Computed values

| formula | symmetry | method | result |
|---|---|---|---|
| Mo3SiAs3 | P63/m | r²SCAN+rVV10 | formation energy -0.23 eV/atom |
| Ba8Ga4HfTiTe2O24 | C2/m | NEVPT2 | energy of Cr³⁺'s ⁴T2 band 1.49 eV; energy of Cr³⁺'s ⁴T1(F) band 2.37 eV |
| B2TeF6 | P21 | r²SCAN+rVV10 | volume 17.0 Å³/atom |
| K2MgAu9 | Pmna | DFT (r2SCAN) | bulk modulus 82 GPa |